Simulation summary

PBE predicts that InGaNAs [R3m] has an electronic density of states near the Fermi level (within about 0.4 eV) of 0.277 states/eV per atom.
PBEsol gives the (100) BaTeS$_{2}$ surface [P-42$_{1}$m] (slab thickness = 7.2 Å) a γ$_{surf}$ of 0.33 J/m2.
LDA predicts that a 2D form of ordered Hf$_{0.5}$Ti$_{0.5}$SSe [Pm] (1L) (remark: doubtful) has an electronic density of states near the Fermi level (within about 0.2 eV) of 0.104 states/eV per atom.
revPBE gives CuInO$_{2}$ [P3m1] an electronic density of states near the Fermi level (within about 0.2 eV) of 0.456 states/eV per atom and an average Fermi velocity of 1.763 10⁵ m/s.
r2SCAN predicts that the (11-20) InAl$_{2}$Sb$_{3}$ surface [P3m1] (slab thickness = 9.0 Å) (remark: doubtful: it includes the strain energy of another functional's geometry) has a γ$_{surf}$ of 0.54 J/m2.
HSE06@PBE gives the Zn$_{\mathrm{Hg}}$ defect (site 2 of 2) in a sheet of Hg$_{6}$Si$_{2}$O$_{7}$ (Zn doping level: 16.7%) an E$_{vac}$ − E$_{VBM}$ of 6.32 eV.
HSE06@PBE gives a 2D form of beta-GaS [P6$_{3}$/mmc] (2 layers thick) a calculated direct band gap of 3.045 eV. In experiments on bulk GaS (P63/mmc), the smallest direct gap is 2.83 eV (single crystal, 298 K, peak position, possibly excitonic, reflection peak).
LDA gives Br substituting for S (site 1 of 4) in MoSSe [Cm] (12.5% Br) (remark: doubtful) a total spin moment m$_{s}$ of the cell of 0.001 μ_B and a largest atomic spin magnetic moment of 0.000 μ_B.
PBE predicts that the Cu$_{\mathrm{Fe}}$ defect (site 3 of 3) in Fe$_{5}$Co [P-3m1] (biaxial ε$_{∥}$ = -0.8% in (0001) ({111} in cubic indices), 20% Cu) (remark: doubtful) has a ΔV$_{atom}$/V$_{atom}$ of 4.077 %.
LDA predicts that the (100) ordered TiSi$_{0.5}$Ge$_{1.5}$ surface [C2] (slab thickness = 6.5 Å) has a γ$_{surf}$ of 1.82 J/m2.
PBEsol predicts that the (100) Mn$_{2}$Al$_{5}$ surface [P4/mbm] (slab thickness = 8.8 Å) has a vacuum work function of 4.16 eV.
PBEsol predicts that Ni$_{5}$Pd$_{3}$Ag$_{2}$Cu$_{2}$In$_{4}$ [Cm] has a mean interatomic distance between nickel and its 12 nearest neighbouring atoms of 2.711 angstrom and a mean interatomic distance between palladium and its 12 nearest neighbouring atoms of 2.733 angstrom.
PBEsol gives the (010) LiCaN surface [Pnma] (slab thickness = 7.3 Å) an E$_{vac}$ − E$_{CBM}$ of 2.30 eV.
optB86b-vdW gives Ti$_{2}$NbN$_{3}$ [I4/mmm] an electronic density of states near the Fermi level (within about 0.2 eV) of 0.447 states/eV per atom.
PBE gives the V$_{\mathrm{Al}}^{0}$ defect in Ga$_{2}$AlN$_{3}$ [P6$_{3}$mc] (48 atoms per supercell) (remark: doubtful) a total spin moment m$_{s}$ of the cell of 2.995 μ_B.
PBEsol gives the (010) BeZn$_{2}$S$_{2}$Se surface [Imm2] (slab thickness = 16.7 Å) a γ$_{surf}$ of 0.56 J/m2.